- Fe2Co2Cu5Au3 (Cm): r²SCAN E_f 0.11 eV/atom
- TaV2Mo3 (I4/mmm): PET-MAD-S 1.6 (machine-learned potential) K_0 173 GPa
- AuCuIn (P-6m2): r2SCAN+rVV10 electronic density of states near the Fermi level (within about 0.4 eV) 0.247 states/eV per atom
- Ni₅AgIn₉ (#157), under biaxial strain of -1% in the (0001) plane: MACE-MPA-0 (machine-learned potential) E_strained − E_unstrained 1.892 meV per atom, half-trace of the in-plane stress tensor (compression negative) -1.608 GPa
- C₄H₁₂I₆O₄Ta₂ (#2): r2SCAN+D3(BJ)-ATM E_f -0.76 eV/atom
- Sr₂AuP (#160): N12 mean atomic volume 30.9 Å3/atom
- C₆H₂₂Br₄N₂Sn (#2), under 4 GPa pressure: RS-DDH calculated band gap E_g 6.45 eV
- LaPdCuZn (#160): HISS+SOC calculated band gap E_g 0.00 eV